Calculated properties

r2SCAN+rVV10 predicts that cubic Ti-W-Cu compound Ti2WCu in Fm-3m has a ΔE_f of 0.0 eV atom⁻¹.

GGA-PBEsol predicts that monoclinic K2CoF2Br2 in C2/m (+1% biaxial strain parallel to (001)) (remark: doubtful: the cell isn't fully relaxed) has a largest local spin magnetic moment μ_spin of 2.436 μ_B, a strain energy per atom of 1.056 meV/atom and an average in-plane stress (tensile positive) of 0.636 GPa.

SevenNet-l3i5 (machine-learned potential) gives orthorhombic In5NP3As in Imm2 (uniaxial [100] strain of -3%, laterally clamped) a strain energy per atom of 7.636 meV/atom and an axial stress under uniaxial loading (tensile positive) of -3.313 GPa.

GGA-PBEsol predicts that rhombohedral scandium indium telluride (ScIn3Te6) in R3 has a G_Hill of 11.64 GPa, a Young's modulus E in the Hill approximation of 32.36 GPa, a single-crystal elastic constant C11 of 71.71 GPa, a single-crystal elastic constant C12 of 45.27 GPa, a single-crystal elastic constant C13 of 36.42 GPa and a single-crystal elastic constant C33 of 65.57 GPa.

HSE gives hexagonal strontium manganese hydride (SrMn2H6) in P6/mmm a calculated band gap E_g of 0.0 eV.

LDA+U gives monoclinic HfVSi2O7 in C2 (under an applied pressure of 3 GPa) a largest local spin magnetic moment μ_spin of 2.708 μ_B.

PET-OMat-S+D3(BJ) (machine-learned potential) predicts that rhombohedral ordered Mg0.5Cd1.5SnO4 in R-3m has a single-crystal elastic constant C44 of 37.90 GPa, a ν_H of 0.363, a longitudinal wave speed c_L in a polycrystal of 5.379 km/s, a transverse elastic wave velocity in the polycrystal of 2.493 km/s and a θ_D from elastic constants of 350.9 K.

GGA-PBEsol gives Ti2Sn in I4/mmm a ΔE_f of -0.4 eV atom⁻¹.

GGA-PBEsol gives tetragonal Ag2AlBO4 in I-4 a compression modulus of 159 GPa.

GGA-PBEsol predicts that tetragonal scandium zirconium tantalum oxide (ScZrTaO6) in P4_2nm (-1.2% biaxial strain parallel to (001)) has a cell volume per atom of 12 Å^3/atom.

MACE-MPA-0 (machine-learned potential) gives Ba6ZrTe3Se5 in Fmm2 a compression modulus of 32 GPa.

GGA-PBEsol gives Mg4Te2SSe in Pmm2 a compression modulus of 43 GPa.

PET-OMat-S (machine-learned potential) predicts that orthorhombic tantalum hafnium silicide (Ta2HfSi6) in C222 has a compression modulus of 167 GPa.

TPSS predicts that ZrV3Co2 in Fmm2 has a DOS within ~0.4 eV of E_F of 1.218 states/eV per atom.

DFT-LDA predicts that tetragonal Sr-Pb-Bi compound SrPb2Bi in P4/mmm (-1.6% biaxial strain parallel to (110)) has a cell volume per atom of 29 Å^3/atom.

HSE gives trigonal barium zinc hydride (Ba2ZnH6) in P-3m1 (+1.2% biaxial strain parallel to (0001)) a calculated band gap E_g of 2.4 eV.